DFT results

Within r2SCAN, a (21-30)-oriented surface of ScAgO2 (P6_3/mmc) is found to have a surface energy of 1.08 J/m².